First-principles data

With PBE+U, we obtain for orthorhombic NaCoF4 [Pbcn, #60] a net spin moment of 0.0 Bohr magnetons per atom.